Simulation summary

According to PBEsol, HgGeSe (P3m1) has an average DOS within approximately ±0.4 eV of the Fermi level of 0.220 states/eV per atom.
According to HSE06, a Co$_{Mn}$ center (4-fold site) in LaMn$_{7}$O$_{12}$ (Im$\bar{3}$) (1 of 14 replaced) (remark: doubtful: the run may have ended in a false, metastable or unconverged electronic or spin state) has an average DOS within approximately ±0.4 eV of the Fermi level of 0.098 states/eV per atom, a spin polarization near the Fermi level of 100 %, a cell spin magnetic moment of 52 μB and a largest atomic spin magnetic moment of 3.659 μB.
At the MS-B86bl level, Ca5MgGa2 (Fmmm) shows an average DOS within approximately ±0.4 eV of the Fermi level of 0.850 states/eV per atom.
At the PBEsol level, PtIn$_{2}$ (Fm$\bar{3}$m) shows an average DOS within approximately ±0.4 eV of the Fermi level of 0.377 states/eV per atom.
At the r2SCAN level, a Co$_{Ru}$ center in RuI$_{3}$ (P$\bar{3}$1m) (1 of 6 replaced) shows an average DOS within approximately ±0.4 eV of the Fermi level of 0.685 states/eV per atom, a spin polarization near the Fermi level of -56.73 %, a cell spin magnetic moment of 4.941 μB and a largest atomic spin magnetic moment of 0.654 μB.
According to SCAN+rVV10, a neutral La interstitial in La2RuAgC (P4/mmm) (30-atom cell) has an average DOS within approximately ±0.4 eV of the Fermi level of 0.567 states/eV per atom.
At the r2SCAN+D3(BJ) level, a neutral Cu$_{Pt}$ center in RhPt$_{2}$Cu$_{5}$ (I4/mmm) (32 atoms/cell) shows an average DOS within approximately ±0.4 eV of the Fermi level of 0.744 states/eV per atom.
According to HSE06, a neutral V$_{As}$ center in Y$_{10}$Sn$_{3}$As$_{3}$ (P$\bar{6}$2m) (32 atoms/cell) has an average DOS within approximately ±0.4 eV of the Fermi level of 0.621 states/eV per atom.